Calculated properties

Co(cyclo[CCHCHCHCH])(CO)2 adsorbed on Si-terminated CoSi2(111)
functional: r2SCAN+rVV10//rev-vdW-DF2
remark: the same calculation in rev-vdW-DF2 missed its lab check; some starts fell apart, so it may be short-lived
formation energy ΔEf with respect to solid cobalt and gaseous CH4, H2O and H2: 9.93 eV

baddeleyite (ZrO2), vacancy–vacancy complex (V_Zr–V_O), charge -2, on the O site with 3 Zr at 2.05 to 2.16 Å, atom: Zr with 7 O at 1.94 to 2.36 Å, 3.9 Å from the defect
functional: DFT-r2SCAN
ground-state Bader charge of Zr: 2.61 e
change in Zr Bader charge relative to the perfect crystal: -0.05 e

splitting of Si(CH3)(OH)* into co-products CH3* and SiOH* on the (110) face of tungsten
functional: rev-vdW-DF2
remark: not checked against measurements
reaction energy with each species adsorbed separately: -0.56 eV

a free-standing (111) film of 8 cation layers cut from monoclinic (P21/c) Hf0.5Zr0.5O2, Hf and Zr in alternate planes, in-plane lattice relaxed, with areas as cut, bare
functional: one-shot HSE06 on r2SCAN+rVV10 orbitals and geometries
remark: not checked against measurements
γ_surf (mean of both faces): 1.3 J m⁻²
excess energy over the monoclinic bulk crystal (space group P21/c): 239.0 meV per cation